Simulation summary

1. cubic CoScTe (F-43m): the relaxation of a second structure type (r2SCAN) Eg(PbFCl-type) − Eg(original phase) at the DFT level -1.05 eV, change in volume ΔV/V0 upon adopting the PbFCl prototype structure -1.0 %